{"formula": "InGaZnO₄ (amorphous)", "case": "Zn atom (neighbours O at 1.87, 1.99, 2.00 and 2.02 Å; H at 1.84 Å; nearest metal Zn at 2.82 Å; 1.84 Å from the defect) at an O vacancy holding two H (charge +1; as two H on metals; the missing O was bonded to 2 In, 1 Ga and 1 Zn; nearest metals Ga at 2.1 Å, In at 2.2 Å, Zn at 2.3 Å, In at 2.5 Å and Zn at 3.2 Å)", "xc": "HSE06 on r²SCAN geometries", "remark": "a learned potential made the glass; the structure isn't a minimum in HSE06; this form is never the stable one in HSE06", "spin-up minus spin-down s-electron count in the atomic PAW sphere [electrons]": -0.013, "α minus β p-electron population in the atom's PAW sphere [electrons]": -0.004, "d-projected spin population within the atomic PAW sphere [electrons]": 0.070}